Computed values

Calculations on monoclinic ordered RbTe0.75Se0.25 (Pm) (-1.5% biaxial strain in the (001) plane) with GLLB-SC yield a CBM effective mass of 1.02 m0.
Calculations on monoclinic K2Te5 (C2/m) with DFT-r2SCAN yield a CBM effective mass of 0.16 m0.
With DFT (LDA), we obtain for tetragonal MgNa2SnS4 (P-42m) a CBM effective mass of 0.28 m0.
Calculations on orthorhombic SnSSe (Ima2) with r2SCAN+D3(BJ) yield a CBM effective mass of 0.61 m0.
Calculations on triclinic C16H10HgN4O2 (P-1) with HSE12s yield a CBM effective mass of 0.98 m0.
With r2SCAN+rVV10, we obtain for monoclinic W3Se3S2Te (Cm) (+6.75% shear strain between [100] and [010]) a CBM effective mass of 0.62 m0.
With HSE06+D3, we obtain for C26H8Br2F14N2O4 (P-1) (at 0.5 GPa) (remark: doubtful) a CBM effective mass of 2.06 m0.
Calculations on C5H4N2O2 (P21/m) (-3% uniaxial strain along [010], other dimensions held) with r2SCAN+D3(BJ)-ATM (remark: doubtful) yield a CBM effective mass of 3.05 m0.